DFT results

Sc3Ga5O12 (Cm, no. 8), neutral vacant Ga site (Va_{Ga}), Ga-rich / DFT (r2SCAN) / formation energy: 9.18 eV
Pr3NbO4I6 (P6_3/m, no. 176) / hybrid DFT (HSE06) (remark: 4f levels left out) / calculated least direct gap: 2.05 eV
Ta8Sn(210) surface (I4/mmm, no. 139) / DFT (r2SCAN) / work function: 4.10 eV
wurtzite gallium nitride, N self-interstitial (N_{i}) / the study of a defect (r2SCAN, against HSE06's band edges) / defect's formation energy in mid-gap, under the growth that favours it: 5.31 eV / interstitial's formation energy in mid-gap, from its element: 4.28 eV